Formula; Space group; Theory; Computed band gap [eV]
BaCu2HfTe4; I222; DFT-HSE06; 1.9